(111) face of silicon with every top atom singly terminated by hydrogen and a subsequent HCl loading of 2.6 nm⁻², recoil ejection of H from the surface, primary knock-on atom H, 0.70 Å deeper than the outermost atom, 1 H–Si bond to the slab, directed along the normal toward vacuum, 1.15 nm² cell, 0 K by r2SCAN molecular dynamics (remark: this method missed its lab check on differences between elements' cohesive energies; from the kinematics of one elastic head-on hit from behind, so not a sputtering threshold) → lowest helium ion kinetic energy that can impart the threshold recoil 5.72 eV, lowest neon ion kinetic energy that can impart the threshold recoil 20.3 eV, lowest argon ion kinetic energy that can impart the threshold recoil 38.3 eV, lowest krypton ion kinetic energy that can impart the threshold recoil 78.3 eV, lowest xenon ion kinetic energy that can impart the threshold recoil 122 eV, incident e⁻ energy at the onset of ejection by direct momentum transfer 1.69 keV
amorphous InGaZnO4 (cooled at 270 K/ps), O atom (bonded to 2 In and 2 Zn at 1.97 to 2.20 Å), defect-free, quenched sample 5 by r2SCAN with semicore states (remark: such values missed their lab check; a learned potential made the glass) → NQCC C_Q for ¹⁷O -2.53 MHz